compound; case; functional; remark; energy of the segregated solute minus that of the solute on a substitutional site in bulk W [eV]
Ru impurity at the Sigma 3 (112) symmetric tilt boundary about [1-10] in bcc W; solute swapped for a W atom 1.4 Å from the plane of the boundary, one per 0.74 nm² of boundary area; r2SCAN meta-GGA; this method missed its lab check; -0.63